Computed values

* SiO2 (Cc): PBE0@PBE calculated VBM–CBM gap 8.15 eV; vs expt.: SiO2 (phase not stated): band gap = 8.8 eV (approximate value)
* beta-LiPb (Pm-3m): DFT (PBEsol) formation enthalpy -0.31 eV atom⁻¹; vs expt.: formation enthalpy = -61.2 kJ/mol (β-brass type, 298 K)
* NiRhCuAl (#25): MACE-MPA-0 (machine-learned potential) formation enthalpy -0.27 eV atom⁻¹
* RbF (#225), (001) slab, 13.7 Å film: PBE+D3(BJ) CBM depth below vacuum 0.80 eV
* ordered Ga0.875Al0.125P0.25As0.75 (#146), neutral antisite aluminum on the gallium sublattice (site 2 of 3), 32-atom cell: DFT (PBEsol) average displacement of first-nearest-neighbor atoms away from the defect site 0.000 angstrom, maximum host-atom displacement 0.013 angstrom
* Ge7C (P3m1), neutral Ge vacancy (site 3 of 7), 32-atom cell: GFN1-xTB (tight binding) near-Fermi-level density of states (DOS, window half-width ≈ 0.4 eV) 0.275 states/eV per atom
* SnCuO2 (#99), two-dimensional structure, 2 layers: PBE+D3(BJ) (remark: doubtful) work function 4.97 eV
* ZrCuSiAs (#129), hafnium dopant on a zirconium site, 1 in 8: PET-MAD-S 1.6 (machine-learned potential) substitution energy 0.39 eV